compound  space group  theory  remark  heat of formation [eV/atom]
Mg4CdZnAs4  Pm  MACE-MPA-0 (machine-learned potential)  -  -0.44
Au3Ga  Pm-3m  PBEsol  -  -0.06
TiZr3SSe7  P3m1  PBE+D3(BJ)  -  -1.32
Ta2MoSi6  C222  PET-OMAD-S (machine-learned potential)  -  -0.56
Ba3ZnTa2O9  P-3m1  r²SCAN  -  -3.14
Hf2Nb3CN4  Immm  PW91  doubtful: it includes the strain energy of another functional's geometry  -1.22
BaLaMn2O6  P4/mmm  PBE+U  -  -2.76
RuCoNi2  C2/m  PBE  -  0.15